formula; case; method; remark; (+1/0) charge transition level above the a-InGaZnO4 VBM [eV]
an O vacancy with 2 N in place of 2 O beside it near the interface of amorphous SiO2 on amorphous InGaZnO4; 3.3 Å into the amorphous InGaZnO4 from interface 1; HISS; "one site in one model; a metastable level in HSE06; the same calculation in HSE06 missed its lab check"; 1.93